Calculated properties

- clean copper (111) versus OH-terminated amorphous HfO2 (6.7 OH/nm²), initial uptake of HfCl4 after the inhibitor pyridine (100 Pa; a layer with a one-molecule gap in each cell wherever it stays), at 10 Pa precursor: transition-state theory on rev-vdW-DF2//r²SCAN+rVV10 (no better than guessing on published processes) (remark: this method missed its lab check on sticking probabilities; first steps on ideal surfaces, not a film's selectivity; one patch of a glass that a learned potential made; the limits are for a further step that takes 1 s or no time; this approach missed its lab check on selectivity; uptake on Cu(111) is rough; uptake on HfO2 may be too high) minimum log10 ratio of the uptake rate on Cu(111) to that on HfO2 at 150 °C -8.8, minimum log10 ratio of the uptake rate on Cu(111) to that on HfO2 at 250 °C -10.2, minimum log10 ratio of the uptake rate on Cu(111) to that on HfO2 at 350 °C -11.1, maximum log10 ratio of uptake rates, Cu(111) over HfO2, at 150 °C (upper bound) 0.0, maximum log10 ratio of uptake rates, Cu(111) over HfO2, at 250 °C (upper bound) 0.0, maximum log10 ratio of uptake rates, Cu(111) over HfO2, at 350 °C (upper bound) -0.1